Simulation summary

## AlN(10-10), with one OH on each top Al and one H on each top N, after adsorbing 6.5 HF per nm², 0.93 nm² cell
HSE06//r²SCAN+rVV10 results
remark: a rebuilt layer, which a real surface needn't reach; the starting surface has a lower form
HOMO level of the slab's upper half relative to vacuum: -6.10 eV
conduction band minimum of the slab's upper half relative to vacuum: -0.70 eV

## β-Si3N4(0001) with 6.0 × 10¹⁴ F/cm² and 6.0 × 10¹⁴ NH/cm², after taking up 5.3 × 10¹⁴ HF/cm², A = 1.50 nm² per surface cell
r²SCAN+rVV10 results
remark: a rebuilt layer, which a real surface needn't reach
HOMO level of the slab's upper half relative to vacuum: -6.07 eV
conduction band minimum of the slab's upper half relative to vacuum: -0.94 eV

## hydroxylated β-Ga2O3(010), with 5.8 terminal OH and 5.8 bridging OH per nm², A = 1.37 nm² per surface cell
HSE06//r²SCAN+rVV10 results
HOMO level of the slab's upper half relative to vacuum: -7.78 eV
conduction band minimum of the slab's upper half relative to vacuum: -3.10 eV

## bare α-quartz SiO2(0001), closed by siloxane bridges, A = 1.44 nm² per surface cell
HSE06//r²SCAN+rVV10 results
HOMO level of the slab's upper half relative to vacuum: -9.74 eV
conduction band minimum of the slab's upper half relative to vacuum: -1.36 eV

## rearranged OH-bearing amorphous Al2O3 slab with 5.4 F atoms per nm² in place of OH, A = 1.11 nm² per surface cell
r²SCAN+rVV10 results
remark: a rebuilt layer, which a real surface needn't reach; one patch of a glass that a learned potential made
HOMO level of the slab's upper half relative to vacuum: -7.43 eV
conduction band minimum of the slab's upper half relative to vacuum: -2.28 eV

## monoclinic HfO2(001) surface, aminated to give 3.8 bridging NH2 and 3.8 bridging OH per nm², onto which 7.6 HCl per nm² have been adsorbed, A = 1.05 nm² per surface cell
HSE06//r²SCAN+rVV10 results
remark: a rebuilt layer, which a real surface needn't reach; the starting surface has a lower form
HOMO level of the slab's upper half relative to vacuum: -7.22 eV
conduction band minimum of the slab's upper half relative to vacuum: -1.87 eV

## initially bare amorphous InGaZnO4 surface after substitution of 2 F for each of 6.0 O atoms per nm², A = 1.16 nm² per surface cell
r²SCAN+rVV10 results
remark: one patch of a glass that a learned potential made
HOMO level of the slab's upper half relative to vacuum: -7.81 eV
conduction band minimum of the slab's upper half relative to vacuum: -5.51 eV

## Si0.5Ge0.5(100)-(2×1), initially with one H on each dimer atom, in which 1.6 H per nm² have been swapped for I, A = 1.23 nm² per surface cell
HSE06//r²SCAN+rVV10 results
remark: one random arrangement of the alloy; r2SCAN+rVV10 missed its lab check on level shifts
HOMO level of the slab's upper half relative to vacuum: -5.78 eV
conduction band minimum of the slab's upper half relative to vacuum: -3.96 eV